Computed values

PBEsol run on orthorhombic SnInAl₂Cu₂Sc₂ [Cmmm] finished: V/N = 17.4 Å³ per atom
r2SCAN run on orthorhombic Al₂In₂PAs₃ [Cmmm], at 8 GPa finished: V/N = 18.7 Å³ per atom